First-principles data

compound, space group, system, theory, formation energy per atom [eV/atom]
MgBi1.286Ta0.714O6, "P42/mnm, No. 136", randomly mixed alloy, r2SCAN, -2.0
Ba2IrIn, Cm, -, r2SCAN+rVV10, -0.3
YPd0.238Ni0.762Al, P-62m, random alloy, r2SCAN, -0.7
Co2Mn0.25Hf0.75Sn, "Fm-3m, No. 225", randomly mixed alloy, r2SCAN, -0.3
V0.062Pb0.938O, "P4/nmm, No. 129", randomly mixed alloy, r2SCAN+rVV10, -1.3
K3Mn2O8, "R-3m, No. 166", -, r2SCAN, -1.7
Ni0.5Mn0.5TiO3, R-3, random alloy, r2SCAN+U, -2.7
Ge0.633Sn0.367, Fd-3m, random alloy, r2SCAN, 0.1
CuBS0.75Se1.25, I-42d, random alloy, r2SCAN, -0.3
SnIr2S5, "P2/m, No. 10", -, r2SCAN+rVV10, -0.6
pyrochlore Y2Mn2O7, -, -, r2SCAN+U, -2.9
Mo0.25Nb0.75, "Im-3m, No. 229", randomly mixed alloy, r2SCAN, -0.1